V4Tc in I4/m by DFT (r2SCAN) → net magnetization 0.00 μ_B/atom
half-Heusler ZrRuSb by DFT (r2SCAN) → ρ_calc 8.29 g/cm³, decomposition energy ΔEd (compound minus competing phases) 60 meV atom⁻¹, energy of cohesion 5.51 eV atom⁻¹, DOS at the Fermi level 1.32 per eV per atom
Hf5Ir2Cu3AlSn4 in P1, temperature: 300, doping: 20 by r2SCAN with spin-orbit coupling → electron m*_cond at n = 10²⁰ cm⁻³ and 300 K 0.60 m₀, power factor S²σ at optimal electron doping at 300 K for a relaxation time of 10 fs 9.1 μW/(cm K²), maximum n-type power factor along the best axis at 300 K (τ = 10 fs) 17.0 μW/(cm K²), hole conductivity effective mass m*c (p = 10²⁰ cm⁻³, T = 300 K) 1.24 m₀, maximum p-type power factor at 300 K (τ = 10 fs) 12.5 μW/(cm K²), best-axis power factor S²σ at optimal hole doping at 300 K for a relaxation time of 10 fs 13.3 μW/(cm K²)
NiGa16TiSn6O40 in P1 by r2SCANh → average volume per atom 11.6 Å³ per atom
CaNiSi2 in Cmcm, (111) surface, non-spin-polarized by DFT (PBEsol) → WF 4.08 eV
KSnIBr2 in Pnma by DFT (r2SCAN) → bulk elastic modulus 16 GPa
BaHfSi3O9 in P63 by DFT (r2SCAN) → net magnetization 0.00 μ_B/atom
Sm2TiO5 in Pnma by hybrid DFT (HSE06) (remark: 4f levels left out) → calculated band-gap energy 5.26 eV; vs expt.: Sm2TiO5 (Pnma): optical gap = 4.7 eV (film, 298 K, oxidised Sm/TiO2 bilayer on quartz, Tauc plot)
TaNbS in P4/nmm by vdW-DF3-opt2 → calculated band-gap energy 0.00 eV
ZnBe3Se4 in I-42m by hybrid DFT (HSE06) → calculated smallest valence-to-conduction band separation at the same k-point 3.54 eV, calculated Eg^SOC 3.39 eV
LiLaH2O in Pnma by DFT (r2SCAN) → calculated band-gap energy 2.09 eV
Hg3CdSn4(BO3)8 in R-3, (10-11) surface by r2SCAN+rVV10 (remark: about 1.4 eV less on a face of like energy) → IE (semilocal DFT) 7.66 eV, semilocal EA 5.08 eV
Cs2InGaF6 in R-3m by hybrid DFT (HSE06) → calculated smallest valence-to-conduction band separation at the same k-point 4.62 eV, calculated Eg^SOC 4.60 eV
nickelphosphide (trinickel phosphide) by DFT (r2SCAN) → E_form -0.44 eV atom⁻¹; vs expt.: formation enthalpy = -200.2 kJ/mol (298 K, relative to white phosphorus)
RbLiNb2O4 in P-3m1 by DFT (r2SCAN) → ρ_calc 6.17 g/cm³, decomposition energy ΔEd (compound minus competing phases) 87 meV atom⁻¹, energy of cohesion 5.69 eV atom⁻¹
NiAs-type magnesium monosulfide by DFT (r2SCAN) → rigidity modulus 49 GPa, Young's modulus 121 GPa